DFT results

Compound  Method  ΔH_f [eV/atom]
tetragonal double perovskite Sr2ZnWO6  HSE06 hybrid DFT  -2.5